Q: What does PBE0-D3(BJ) on r2SCAN+rVV10 geometries give for the reaction Si-O + HF → Si-F + H-O of one molecule with one Si-O bond in densified form of amorphous SiO₂ (one scissile bond of 1.65 Å selected for a low-lying transition state, with 4 O around the target Si and 2 Si around the leaving O, whose other bond is at 123° to it) (remark: barely checked against measurements; the glass is a bond-switching model; probably about 0.2 eV too low, to judge by coupled cluster on molecules)?
A: The barrier height ΔE‡ relative to the infinitely separated molecule and glass is 0.37 eV and the activation energy relative to the molecule's lowest-energy state next to the bond is 0.56 eV.

Q: What does r²SCAN give for a Zn atom (bonded to 4 O; 3.20 Å from the defect) at an O vacancy holding one H (charge -1; as H on metal; the missing O was bonded to 1 In and 3 Zn; nearest metals Zn at 1.7 Å, In at 2.0 Å, Zn at 2.3 Å, Zn at 3.1 Å and Zn at 3.2 Å) in low-density a-InGaZnO₄ (ρ = 4.75 g/cm³) (remark: such values missed their lab check; a learned potential made the glass; it may ionize in a larger cell; metals trap two of the electrons, and in HSE06 such forms are almost never as stable as charge +1)?
A: The QCC C_Q for Zn-67 is 13.6 MHz and the quadrupolar asymmetry parameter η_Q is 0.74.

Q: What does HSE06-D3//r2SCAN+rVV10 give for atomic H adsorbed on bare amorphous HfO2 (coverage 0.84 per nm²) (remark: not checked against measurements; one small patch, and a learned potential made the glass)?
A: The electronic adsorption energy ΔE_ads, exothermic negative is -1.89 eV and the E(adsorbate/surface) − E(surface) − ½E(H₂) is 0.37 eV.